Calculations on Sc₆Pt₂S (space group P2₁/c, #14) with r2SCAN yield an electrons per atom (filled shells, Sc 3d) of 1.8, a band centre from the Fermi level (filled shells, Sc 3d) of -1.81 eV, an electrons per atom (filled shells, Pt 5d) of 9.0, a band centre from the Fermi level (filled shells, Pt 5d) of -3.78 eV, an electrons per atom (filled shells, S 3p) of 4.7 and a band centre from the Fermi level (filled shells, S 3p) of -5.36 eV.